Simulation summary

When CsPbI2Br in Pmmm (started as Pmmm) is calculated with revPBE+D3, the calculated bandgap energy is 2.32 eV.
When Fe4SnGe7 in Amm2 (-2% biaxial strain in the (100) plane) is calculated with PBEsol, the atomic volume is 14.0 Å³/atom.
When SiGe7 in Pmm2 is calculated with r2SCAN, the atomic volume is 22.4 Å³/atom.
We ran MACE-MPA-0 (machine-learned potential) on Nb3V3Sn2 in R32 and found that its frequency of the lowest Γ-point optical mode (negative values denote imaginary frequencies) is 76.23 cm^-1.
We ran vdW-DF-C09 on Cs2SiCl2F4 in I4/mmm, #139 and found that its hole effective mass (harmonic mean over directions) is 1.750 mₑ.
We ran vdW-DF-C09 on Ti2Si2MoC5 in R3m, #160 ((10-10) plane strained biaxially by -0.5%) and found that its D(E) averaged from about 0.2 eV below to about 0.2 eV above EF is 0.337 states/eV per atom.
We ran PBE on Mn2GaPb2 in P4/m, #83 and found that its largest atomic spin magnetic moment is 3.570 μB.
We ran PBEsol on Cd6ZnS7 in Cm, #8 and found that its hole effective mass (harmonic mean over directions) is 0.291 mₑ.